DFT-r2SCAN run on InLa2CaH (P4/mmm, tetragonal) finished: calculated band gap = 0.00 eV
DFT-r2SCAN run on Li3Au3GeBi2 (Imm2, orthorhombic) finished: calculated band gap = 0.00 eV